DFT results

In2TeSe (Pmn2_1, orthorhombic), sheet, 2 ML by MACE-MPA-0+D3(BJ) (machine-learned potential) -> energy of cleavage 0.30 J m-2
MoSeTe (P63mc), Cl substituting for Se, under +1% of biaxial strain in the (0001) plane, 1 in 8 by PBE+D3(BJ) -> calculated widest gap in the density of states around EF 0.425 eV, calculated energy separation between the highest filled and lowest empty states 0.000 eV